First-principles data

Q: What does DFT-LDA give for GeS2 [P42/nmc, tetragonal]?
A: The E − E(I-42d) is 20.24 meV per atom.

Q: What does DFT-LDA give for BeZnS2 [Pmc21] (remark: doubtful: it includes the strain energy of another functional's geometry)?
A: The E − E(I-42d) is 13.01 meV per atom.

Task: estimate the HSE06 hybrid DFT result for AgGaSe2 [Pmn21] (remark: doubtful: it includes the strain energy of another functional's geometry).
Answer: E − E(I-42d) 93.95 meV per atom

Task: estimate the SOGGA result for AgAlS2 [R3m].
Answer: E − E(I-42d) 16.92 meV per atom

Q: What does DFT-LDA give for Hg2SSe [P-4m2, tetragonal] (remark: doubtful: it includes the strain energy of another functional's geometry)?
A: The E − E(I-42d) is 3.38 meV per atom.

Task: estimate the DFT (PBEsol) result for AgAlSe2 [P-4m2, tetragonal].
Answer: E − E(I-42d) 33.29 meV per atom

Q: What does r²SCAN+D3(BJ) give for ZnSnAs2 [P-4m2] (remark: doubtful: it includes the strain energy of another functional's geometry)?
A: The E − E(I-42d) is 4.51 meV per atom.

Q: What does rev-vdW-DF2 give for CuAlSe2 [R3m] (remark: doubtful: it includes the strain energy of another functional's geometry)?
A: The E − E(I-42d) is 87.74 meV per atom.

Q: What does HSE06 hybrid DFT give for ZnGeAs2 [P-4m2, tetragonal] (remark: doubtful: it includes the strain energy of another functional's geometry)?
A: The E − E(I-42d) is 30.62 meV per atom.

Task: estimate the LAK result for CuInS2 [R3m] (remark: doubtful: it includes the strain energy of another functional's geometry).
Answer: E − E(I-42d) 81.80 meV per atom

Task: estimate the r²SCAN+D4 result for orthorhombic SiS2 [Ibam].
Answer: E − E(I-42d) -3.82 meV per atom

Q: What does SCAN give for SiSe2 [I4/mcm, tetragonal] (remark: doubtful: it includes the strain energy of another functional's geometry)?
A: The E − E(I-42d) is 2.95 meV per atom.

Q: What does PET-OMat-S (machine-learned potential) give for AgInSe2 [R3m, rhombohedral]?
A: The E − E(I-42d) is 65.41 meV per atom.

Q: What does MS-B86bl give for CuAu-ordered CuInTe2 (remark: doubtful: it includes the strain energy of another functional's geometry)?
A: The E − E(I-42d) is 4.38 meV per atom.

Q: What does DFT-LDA give for CuInSe2 [P3m1, trigonal] (remark: doubtful: it includes the strain energy of another functional's geometry)?
A: The E − E(I-42d) is 64.67 meV per atom.